The reaction O-H* + AsH3 → O-AsH2* + H2 on dried amorphous SiO2 with 1.4 × 10¹⁴ free OH/cm² and strained, exposed surface Si (1.45 nm² supercell) was studied in r2SCAN+rVV10 (remark: this method missed its lab check on barriers; one patch of a glass that a learned potential made; the slab has a lower form), where its activation barrier from the adsorbed state equals 2.56 eV and its transition-state level, with the zero of energy at the separated reactants equals 2.15 eV.